Calculated properties

Q: What does r2SCAN+rVV10//rev-vdW-DF2 give for the formation of CH3CHOH* and H* from CH3CH2OH* on the Ir(111) slab with Cp preadsorbed at a surface density of 1.9 nm⁻² (supercell area of 1.61 nm²) (remark: the same calculation in rev-vdW-DF2 missed its lab check on clean surfaces' barriers; the layer has a lower arrangement that the search missed; any barrier to entering the layer is left out)?
A: The energy of the transition state relative to the gas-phase reactant is -0.15 eV.